{"formula": "gaseous Si(nBu)F2", "case": "name: butyldifluorosilicon", "xc": "ωB97X-D3(BJ)", "ZPE correction [eV]": 3.514}
{"formula": "OH-terminated α-Al2O3(0001) with 15.3 bridging OH nm⁻²", "case": "band of the bend of OH bonded to Mo (mixed with the Mo-O stretch of O bonded to Al and Mo; one mode per cell) at the reacting site after the step O-MoF5* + H2O → O-MoF4(OH)* + HF (earlier: MoF6 binds at O-H and loses F as HF), in-plane cell area of 1.4 nm²", "xc": "PBEsol", "remark": "such values missed their lab check in r2SCAN+rVV10; the product may have lower forms", "harmonic wavenumber [cm-1]": 777}
{"formula": "hafnium(IV) silicate", "sg": "I41/amd, tetragonal", "case": "Al at the Si position, energetically preferred configuration in each charge state", "xc": "HSE06", "remark": "not checked against measurements", "minimum principal component of the elastic dipole tensor, charge state -1, Fermi level at the valence band maximum (positive for expansion) [eV]": 5.9, "middle of the three eigenvalues of the elastic dipole P, charge state q = -1, Fermi level pinned at the VBM, P > 0 for expansion [eV]": 5.9, "elastic dipole tensor, max. principal value (q = -1, E_F at VBM, > 0 for expansion) [eV]": 13.1}
{"formula": "hafnium zirconate", "sg": "Pc, monoclinic", "case": "Al at the Zr position, polar orthorhombic phase, Hf and Zr in alternate (001) planes, charge 0, spin 1/2, about C1 symmetry, nucleus: Zr with 7 O at 2.04 to 2.29 Å, 3.68 Å from the atom with the most spin", "xc": "DD-PBE0 on HSE06 geometries", "remark": "a lower, rearranged state exists; the isotropic part lacks core polarization", "⁹¹Zr anisotropic hyperfine coupling constant b (A∥ = a + 2b) [MHz]": 0.15}
{"formula": "titanium carbosilicide", "sg": "P63/mmc, hexagonal", "case": "vacancy-assisted W migration, replacing silicon, with a silicon-site vacancy as its partner", "xc": "RPBE on r²SCAN geometries", "remark": "not checked against measurements", "solute–vacancy binding energy (positive = attractive) [eV]": -0.03}
{"formula": "a-SiO2 (4.1 OH/nm²)", "case": "band of the bend of OH bonded to Si (mixed with the Si-O stretch of OH bonded to Si; motion of the slab's own bonds; the 4th highest in wavenumber of 4 such; one mode per cell) at the reacting site before the step O-H* + Hf(NEtMe)4 → O-Hf(NEtMe)3* + HNEtMe, in-plane cell area of 1.5 nm²", "xc": "r²SCAN+rVV10", "remark": "one small patch, and a learned potential made the glass; less sure, as it couples to atoms that were held", "proportion of the band due to the named motion [%]": 61}
{"formula": "CuBe", "sg": "Pm-3m, cubic", "case": "glide by [001] on the (110) slip plane", "xc": "RPBE on r²SCAN geometries", "remark": "not checked against measurements", "γ_usf with in-plane atomic positions held fixed and relaxation along the plane normal [mJ/m²]": 1032}
{"formula": "low-density a-InGaZnO4 model with ρ = 4.75 g·cm⁻³", "case": "O atom (bonded to 1 In, 1 Ga and 2 Zn; 2.95 Å from the defect) at interstitial H (charge -1; as H on metal; nearest metals Ga at 1.7 Å, Zn at 1.8 Å, Ga at 3.1 Å, In at 3.4 Å and In at 3.5 Å)", "xc": "LAK on r²SCAN geometries", "remark": "such values missed their lab check; a learned potential made the glass; usually not the lowest form at this charge", "nuclear quadrupole coupling constant C_Q of ¹⁷O [MHz]": 2.49}
{"formula": "Ni(CO)2(PH3)(g) dissociating to Ni(CO)(PH3)(g) and CO(g)", "xc": "ωB97M-V//ωB97X-D3(BJ)", "remark": "not checked against measurements", "bond dissociation energy D_0 [eV]": 1.36}
{"formula": "MnP-type PtSi(010) roughened by a half-monolayer strip of its own atoms between two straight steps", "case": "steps about 11.9 Å apart, 134 Å² surface cell", "xc": "PBEsol + spin-orbit coupling + Boltzmann transport", "remark": "the same calculation in r2SCAN missed its lab check on pure metals", "diffuse scattering fraction 1 - p (0 for specular scattering)": 0.631, "Δρ·d per surface, thick-film limit, averaged over current directions [μΩ cm nm]": 17.52, "thickness times the resistivity added by one surface of a thick film, for [100] current running along the steps [μΩ cm nm]": 13.19, "Δρ·d per surface (thick-film limit, current along [001], across the steps) [μΩ cm nm]": 21.80}
{"formula": "two-atom system of uncharged Ca and Zn in free space", "case": "most stable electronic state found", "xc": "scalar-relativistic r²SCAN", "energy of the HOMO with the atoms 1.8 Å apart [eV]": -2.66, "energy of the HOMO with the atoms 2 Å apart [eV]": -3.38, "energy of the HOMO with the atoms 2.2 Å apart [eV]": -3.17, "energy of the HOMO with the atoms 2.4 Å apart [eV]": -2.96, "energy of the HOMO with the atoms 2.6 Å apart [eV]": -3.37, "energy of the HOMO with the atoms 2.8 Å apart [eV]": -3.45}
{"formula": "amorphous In-Ga-O with In:Ga = 1:2", "case": "O atom (neighbours Ga at 1.86 Å (which has 4 O), Ga at 1.91 Å (4 O), In at 2.16 Å (5 O)), pristine, quenched model 1", "xc": "r²SCAN ΔSCF", "remark": "not checked against measurements; a learned potential made the glass", "O 1s binding energy relative to the average for oxygen in the defect-free film [eV]": 0.47}
{"formula": "*AlFI → *AlF + *I on the Al/Rh-terminated RhAl(110) facet", "xc": "harmonic transition-state theory on optB88-vdW//rev-vdW-DF2", "remark": "the same calculation in rev-vdW-DF2 missed its lab check on barriers; DFT didn't follow the whole path", "log10 of the site-normalized backward rate constant in s⁻¹ at unit coverages, 300 °C": 7.1}
{"formula": "the reaction RhI* → Rh* + I* on Rh(111)", "xc": "optB88-vdW//rev-vdW-DF2", "remark": "this method puts whole depositions too far uphill", "Δ_rE for separately adsorbed species [eV]": 0.03}
{"formula": "Co adatom on single-layer 1T-HfS2", "xc": "r²SCAN+rVV10", "adatom–S bond length (shortest) at the most stable site [Å]": 2.17, "vertical distance above the outermost atom of the clean surface, at the minimum-energy site [Å]": 0.42, "Bader charge at the lowest-energy site [e]": 0.39, "absolute Hirshfeld spin moment of the adatom at its most stable site [μ_B]": 1.28}
{"formula": "OH/H2O-terminated AlN(0001) (3:1 ratio, all surface Al atoms capped)", "case": "band of the O-H stretch of hydrogen-bonded OH2 bonded to Al (the highest in wavenumber of 6 such; one mode per cell), in-plane cell area of 1.0 nm²", "xc": "r²SCAN+rVV10", "remark": "not checked against measurements; the slab has an unscreened polarization field; noisy force constants", "I_IR per cell (E ⊥ surface) [km/mol]": 4.6}